Calculated properties

r2SCAN+rVV10 predicts that an O vacancy with added 2 H near the interface of amorphous Al2O3 on SnO(001) (at a depth of 2.7 Å in the SnO from interface 1) (remark: one site in one model; includes a wider rearrangement of the stack; a lower state of another sort isn't counted; the passivant doesn't stay bonded at the defect; not checked against measurements) has a binding energy (positive if bound) relative to 2 free H atoms (charge +2 before and after) of 4.26 eV, a binding energy (positive if bound) relative to 2 free H atoms (Fermi level at the VBM of SnO) of 4.57 eV, a binding energy (positive if bound) relative to 2 free H atoms (Fermi level at mid-gap of SnO) of 4.57 eV and a binding energy (positive if bound) relative to 2 free H atoms (Fermi level at the CBM of SnO) of 4.57 eV.

r²SCAN gives O vacancy with 2 added H atoms near the amorphous HfO2/amorphous SiO2 interface (at a depth of 0.8 Å in amorphous SiO2 from interface 1) (remark: one site in one model; a nearby site is lower; a lower state of another sort isn't counted; not checked against measurements) a binding energy (positive if bound) relative to 2 free H atoms (charge +2 before and after) of 6.34 eV.